Simulation summary

Task: estimate the vdW-DF3-opt1 result for a two-dimensional structure of trigonal HfSe6Ti2 (space group P-31m) (1-layer slab).
Answer: DOS near EF (about ±0.2 eV) 0.290 states/eV per atom

Q: What does HISS give for trigonal AlC2Ta2Zr3(11-20) surface (space group P3m1) (film 7.9 angstroms in thickness)?
A: The DOS near EF (about ±0.2 eV) is 0.440 states/eV per atom.

Task: estimate the DFT-PBEsol result for the (101) surface of Ir4CuAl5 (space group P4/mmm) (8.8 Å film).
Answer: DOS near EF (about ±0.2 eV) 0.475 states/eV per atom

Task: estimate the PBEsol+SOC result for TaCo2Ni (space group I-4m2).
Answer: DOS near EF (about ±0.2 eV) 0.846 states/eV per atom, maximum atom-resolved spin moment 0.868 Bohr magnetons and magnitude of the largest atomic orbital magnetic moment 0.054 Bohr magnetons

Q: What does HSEsol give for monoclinic In2Sc3Se6(010) surface (space group C2/m) (film 11.5 angstroms in thickness)?
A: The DOS near EF (about ±0.2 eV) is 0.183 states/eV per atom.

Task: estimate the DFT-r2SCAN result for the (110) surface of Hf2Ti3CN4 (space group I4mm) (6.5 Å film).
Answer: DOS near EF (about ±0.2 eV) 0.346 states/eV per atom

Task: estimate the DFT-PBEsol result for monoclinic CrFeSb4(110) surface (space group P2/m) (film 8.3 angstroms in thickness).
Answer: DOS near EF (about ±0.2 eV) 0.751 states/eV per atom, spin polarization ratio near the Fermi energy -16.05 % and maximum atom-resolved spin moment 2.951 Bohr magnetons

Q: What does DFT-HSE06 give for monoclinic NSSc4(010) surface (space group C2/m) (film 10.0 angstroms in thickness)?
A: The DOS near EF (about ±0.2 eV) is 0.617 states/eV per atom.

Task: estimate the rMS-RPBEl result for hexagonal IrSb2Sc6 (space group P-62m).
Answer: DOS near EF (about ±0.2 eV) 1.144 states/eV per atom

Q: What does DFT (LDA) give for tetragonal InIr2Nb2 (space group P4/mbm)?
A: The DOS near EF (about ±0.2 eV) is 0.536 states/eV per atom.

Task: estimate the HSEsol result for the (001) surface of TiAl2 (space group Pmmn) (8.4 Å film).
Answer: DOS near EF (about ±0.2 eV) 0.517 states/eV per atom

Task: estimate the TASK result for tetragonal NbO4Sr2(100) surface (space group I4/mmm) (film 8.0 angstroms in thickness).
Answer: DOS near EF (about ±0.2 eV) 0.191 states/eV per atom

Task: estimate the MS0 result for the (11-20) surface of Ti4C3O (space group R-3m) (7.6 Å film).
Answer: DOS near EF (about ±0.2 eV) 0.328 states/eV per atom

Q: What does DFT-HSE06 give for hexagonal Al3AuPt2Zr3(10-10) surface (space group P-62m) (film 11.8 angstroms in thickness)?
A: The DOS near EF (about ±0.2 eV) is 0.374 states/eV per atom.

Q: What does DFT-PBEsol give for Heusler Co2GaV(110) surface (film 6.0 angstroms in thickness)?
A: The DOS near EF (about ±0.2 eV) is 1.011 states/eV per atom and the spin polarization ratio near the Fermi energy is 1.34 %.

Q: What does HSEsol give for tetragonal Al4Ni3Rh(110) surface (space group P4/mmm) (film 6.1 angstroms in thickness)?
A: The DOS near EF (about ±0.2 eV) is 0.364 states/eV per atom.